Computed values

Within PET-OMat-S (machine-learned potential), CaPd2 (space group Imma) is found to have an E<sub>form</sub> of -0.5 eV per atom.
Na2YBiTe3Se (space group Pm) was studied in GGA-PBEsol, where its ε<sub>s</sub> equals 22.
Within HSE, CuNiV (space group P-6m2) (on the lattice of VPtNi) (remark: doubtful: the cells may be in different spin or electronic states, so their differences needn't come from the stated change) is found to have a minimum optical phonon frequency ω<sub>min</sub> at the Γ point (imaginary modes negative) of -228.7 1/cm.
Sc2Zr2Au (space group I4/mmm) was studied in r²SCAN, where its D(E) averaged from about 0.2 eV below to about 0.2 eV above E<sub>F</sub> equals 1.190 states/eV per atom, its direction-averaged ω<sub>p</sub> equals 3.763 eV, its ab-plane unscreened plasma frequency equals 3.941 eV, its unscreened plasma frequency along c equals 3.380 eV, its direction-averaged ρλ equals 11.22 10⁻¹⁶ Ω m² and its ρ<sub>0λ</sub> within the basal plane equals 10.89 10⁻¹⁶ Ω m².